{"formula": "reaction MoO2(acac)2* → MoO2(CH3C(O)CHC(CH2)O)(acac)* + H* on Mo(321) precovered with 5.4 CH3 per nm²", "case": "1.67 nm² cell, acac: acetylacetonate", "xc": "r2SCAN+rVV10//rev-vdW-DF2", "remark": "the same calculation in rev-vdW-DF2 missed its lab check on clean surfaces' barriers; the layer rearranges into a higher form than its reference, and a lower one may exist; a stray imaginary mode, so a lower structure may lie near; the search may have missed a lower arrangement of the layer", "activation barrier from the adsorbed reactant [eV]": 0.68}
{"formula": "reaction Zr(cyclo[C(CH2)CHCHCHCH])(MeCp)* → Zr(MeCp)* + cyclo[C(CH2)CHCHCHCH]* on Al-terminated D023-ZrAl3(110)", "xc": "RPBE//rev-vdW-DF2", "remark": "only an estimate, as no saddle converged", "activation barrier from the adsorbed reactant [eV]": 0.53}
{"formula": "reaction Rh(acac)(cod)* → Rh(cyclo[CH2CH2CHCHCH2CHCHCH])(acac)* + H* on Rh(111) precovered with 4.5 C2H5 per nm²", "case": "1.57 nm² cell, acac: acetylacetonate, cod: 1,5-cyclooctadiene", "xc": "r2SCAN+rVV10//rev-vdW-DF2", "remark": "the same calculation in rev-vdW-DF2 missed its lab check on clean surfaces' barriers; the slab's lower magnetic state isn't used", "activation barrier from the adsorbed reactant [eV]": 0.79}
{"formula": "N₂H₄(ad) → 2 NH₂(ad) on Ru(0001) (CH₂CHCH₂ precoverage: 2.9 nm⁻²)", "case": "1.02 nm² cell", "xc": "rev-vdW-DF2", "remark": "this method missed its lab check on clean surfaces' barriers", "activation barrier from the adsorbed reactant [eV]": 0.32, "reverse activation barrier from the separately adsorbed products [eV]": 2.29, "energy of the transition state less that on the clean surface, both relative to the gas [eV]": 0.61}
{"formula": "SiI₂(a) → SiI(a) + I(a) on CoSi₂(110)-Co/Si", "xc": "optB88-vdW//rev-vdW-DF2", "remark": "the same calculation in rev-vdW-DF2 missed its lab check; an adsorbate has partly split", "activation barrier from the adsorbed reactant [eV]": 0.24}
{"formula": "adsorbed CC(O)CHC(CF₂)O → adsorbed CC(O)CHC(CF)O + adsorbed F on η2-CuAl(001) with Al/Cu termination, lattice axes labelled so that b < c < a", "xc": "optB88-vdW//rev-vdW-DF2", "remark": "the same calculation in rev-vdW-DF2 missed its lab check; the surface itself rearranges", "activation barrier from the adsorbed reactant [eV]": 0.12}
{"formula": "H loss from AlH(CH₃)₂* to give Al(CH₃)₂* and H* on the Al-terminated (001) facet of θ-CuAl₂ already covered by 6.8 I adatoms per nm²", "case": "1.46 nm² cell", "xc": "RPBE//rev-vdW-DF2", "remark": "the surface itself rearranges; an adsorbed state may be short-lived; the layer rearranges into a higher form than its reference, and a lower one may exist", "activation barrier from the adsorbed reactant [eV]": 0.63}
{"formula": "reaction IrCp(CO)2* → IrCp(CO)* + CO* on Ir(211) precovered with 7.7 O per nm²", "case": "1.82 nm² cell", "xc": "r2SCAN+rVV10//rev-vdW-DF2", "remark": "the same calculation in rev-vdW-DF2 missed its lab check on clean surfaces' barriers; an adsorbed state may be short-lived", "activation barrier from the adsorbed reactant [eV]": 0.02}